DFT results

orthorhombic CaSn2F11 in Ibam was studied in DFT-r2SCAN, where its magnetic moment equals 0.07 μ_B/atom.
Within r2SCAN+rVV10, tetragonal BaScP in P4/nmm is found to have an average volume of barium atoms by Bader partitioning of 43.0 Å^3, an average volume of scandium atoms by Bader partitioning of 13.1 Å^3 and an average volume of phosphorus atoms by Bader partitioning of 37.6 Å^3.